First-principles data

O atom transfer from adsorbed CO2 to the Si-terminated TaSi2(10-12) surface, leaving CO* / harmonic transition-state theory on r2SCAN+rVV10//rev-vdW-DF2 (remark: the same calculation in rev-vdW-DF2 missed its lab check on barriers) / common logarithm of the reaction probability per molecule striking the surface from the gas at 300 °C: -1.1
unsupported (101) nanosheet comprising 8 cationic layers of m-HfO2 (P21/c), clean slab / r2SCAN+rVV10 (remark: not checked against measurements) / average cation Bader charge in cation layer 1 from the surface (averaged over both surfaces): 2.55 e / average cation Bader charge in cation layer 2 from the surface (averaged over both surfaces): 2.64 e / average cation Bader charge in cation layer 3 from the surface (averaged over both surfaces): 2.65 e / average cation Bader charge in cation layer 4 from the surface (averaged over both surfaces): 2.65 e
Si DB backed by three Si atoms near the Si(001)/Si2N2O interface, 1.0 Å into the Si from interface 2, total charge 0, reaction: Si-H + H2O → Si-OH + H2 / RPBE (remark: one path at one site in one model; the bonds that change differ from those named; not checked against measurements) / E_rel of the initial state (ref. charge-neutral passivated site alone and free H2O): 1.12 eV / saddle-point energy measured from the neutral passivated site and a gas-phase H2O molecule at infinite separation: 2.18 eV / energy of the final state with respect to the neutral passivated site alone and a free H2O molecule: 1.12 eV
the gas-phase reaction CoCl → Co + Cl / r2SCAN-D4//PBE0-D3(BJ) / bond dissociation enthalpy, ΔH_298: 381.0 kJ/mol
clean GaSb(110), reaction P (adatom) + Sb (top layer) → P (top layer) + Sb (adatom) (an adatom's exchange into the top layer), 1.58 nm² cell / r2SCAN+rVV10 / Bader charge of reacting P (TS): -0.85 e / Bader charge of reacting Sb (TS): 0.03 e
Ag in Fm-3m, O trapped at a vacancy, vacancies in equilibrium, under 1 bar each of H2O and H2, if no compound forms / PBEsol on rescaled r2SCAN geometries (remark: not checked against measurements) / log10 of the equilibrium concentration of dissolved O in atoms per host atom at 100 °C: -41.0 / log10 of the equilibrium concentration of dissolved O in atoms per host atom at 400 °C: -22.9 / log10 of the equilibrium concentration of dissolved O in atoms per host atom at 800 °C: -14.3
bare Si(100), with buckled dimers (p(2×2)), Cl atom (bonded to Si, and to Si of the surface) of intact adsorbed SiMe3Cl, coverage 0.85 per nm² / PBEsol ΔSCF on r2SCAN+rVV10 geometries (remark: not checked against measurements; at best metastable, as a reacted form is lower) / Cl 2p3/2 binding energy shift relative to Cl bonded to Si in gas-phase trimethylchlorosilane: 0.05 eV
amorphous mixed oxide of indium, gallium and zinc in the atomic proportions 4:1:1, O atom (bonded to 2 In and 1 Ga; 2.71 Å from the defect) at an O vacancy holding one H (charge +1; as H on metal; the missing O was bonded to 2 In, 1 Ga and 1 Zn; nearest metals Ga at 2.0 Å, Zn at 2.2 Å, In at 2.4 Å, In at 2.6 Å and In at 2.8 Å) / r²SCAN (remark: not checked against measurements; a learned potential made the glass; without the cell's charged background, about 0.2 eV higher per unit of positive charge; with the core hole its sign may differ) / O 1s binding energy shift without final-state effects, relative to the O average in the defect-free film: -0.14 eV / change in the atom's initial-state O 1s binding energy on introducing the defect: 0.27 eV
fully strained Al0.25Ga0.75N on (0001) GaN, Ga atom (bonded to 3 N at 1.93 to 1.94 Å; 2.0 Å from the defect's centre; 1.6 Å into the GaN from the interface at the N face (000-1) of GaN) at an N vacancy (charge +1; 0.9 Å into the GaN from the interface at the N face (000-1) of GaN) in a stack / r2SCAN ΔSCF on HSE06 geometries (remark: atoms' shifts narrowly missed their lab check; one small model of the interface; the alloy is an ordered stand-in) / Ga 2p core-level shift relative to the same atom in the defect-free structure: 0.49 eV
Ga-Zn-O in the amorphous phase (Ga:Zn at. ratio 1:1), Zn atom (bonded to 4 O at 1.94 to 2.21 Å), quenched, defect-free, sample ID 1 / r²SCAN (remark: such values missed their lab check; a learned potential made the glass) / C_Q(⁶⁷Zn): 29.2 MHz / quadrupolar asymmetry parameter η_Q: 0.02
surface step SiO(ads) → O(ads) + Si(ads) on NbSi2(10-12) with Si termination / RPBE//rev-vdW-DF2 (remark: the surface itself rearranges) / energy barrier for the surface reaction from the adsorbed initial state: 0.42 eV / E_a,app (from the gas-phase reactant): -1.70 eV
gas-phase dissociative ionization e⁻ + MoCl4(NCMe) → MoCl3(NCMe)⁺ + Cl + 2 e⁻, NCMe: acetonitrile / r2SCAN-D4//ωB97X-D3(BJ) (remark: not checked against measurements) / thermodynamic energy threshold E_thr at 0 K: 10.32 eV
β-Si3N4 (0001) facet functionalized with NH2 at 6.0/nm² and NH at 6.0/nm², C atom (bonded to 3 H and Al; one of 3 alike) of intact adsorbed AlMe3, adsorbate coverage of 0.67 per nm² / r2SCAN ΔSCF on r2SCAN+rVV10 geometries (remark: its lab check passed, but had no case like this) / E_B(C 1s) (adsorbate-free surface E_vac = 0, calibrated to one experimental line): 286.92 eV
freestanding (100)-oriented nonpolar Pbcn ZrO2 thin film with a thickness of 2 cation layers, 5.0 x 5.6 x 5.2 Å reference cell for hkl, uncovered surfaces / HSE06 on r2SCAN+rVV10 geometries (remark: not checked against measurements; the Pbcn crystal isn't quite a minimum; the film left that phase as it relaxed, and what it became depends on the search) / surface excess energy per unit area relative to the parent crystal, averaged over both sides: 1.096 J m-2 / excess energy over the monoclinic bulk crystal (space group P21/c): 1107.5 meV per cation / magnitude of the vacuum potential step across the slab: 0.00 eV
amorphous Ga2O3 (a-Ga2O3), O atom (bonded to 3 Ga; 3.77 Å from the defect) at interstitial H (charge +1; as a hydroxyl; nearest metals Ga at 2.2 Å, Ga at 2.3 Å, Ga at 2.6 Å, Ga at 2.9 Å and Ga at 2.9 Å) / r²SCAN (remark: such values missed their lab check; a learned potential made the glass; includes a lasting rearrangement of the glass) / C_Q(¹⁷O): 6.01 MHz / quadrupolar asymmetry parameter η_Q: 0.22
polar orthorhombic (Pca21) ZrO2 with Sc on 12.5% of the cation sites and compensating vacancies on 3.12% of the O sites, stress-free, one quasi-random Zr28Sc4O62 cell, single domain, axis 1 the long one and 3 along the polarization as counted from fluorite / LDA (remark: not checked against measurements; the polar phase is strongly distorted) / elastic stiffness C44: 59 GPa / elastic stiffness C55: 51 GPa / elastic stiffness C66: 82 GPa